DFT results

Pt₂CrS₆ [C2/m] by r2SCAN+rVV10 → volume dependence of the magnetic moment, ∂ln m/∂ln V 0.37, bulk modulus −V(∂P/∂V) 46.6 GPa
V₂RhIr [P4/mmm] by r²SCAN → total magnetic moment per atom 0.00 Bohr magnetons per atom
Sr3Au3Ge2 [Cmcm] by r²SCAN → imaginary dielectric function ε_2 (interband only) at 0.5 eV 36, imaginary dielectric function ε_2 (interband only) at 0.75 eV 43, imaginary dielectric function ε_2 (interband only) at 1 eV 26, imaginary dielectric function ε_2 (interband only) at 1.25 eV 19, imaginary dielectric function ε_2 (interband only) at 1.5 eV 20, imaginary dielectric function ε_2 (interband only) at 2 eV 16
LaYNi₂Ga₂ [P3̄m1] by r²SCAN → E_form -0.57 eV per atom